rhombohedral Al4 As1 P3 in #160 by MACE-MPA-0 (machine-learned potential) (remark: without LO-TO splitting) → ω_max(Γ) 446 cm-1